Calculated properties

Q: What does MACE-MPA-0 (machine-learned potential) give for CrAlHfN3 (space group I4mm)?
A: The heat of formation is -1.07 eV per atom.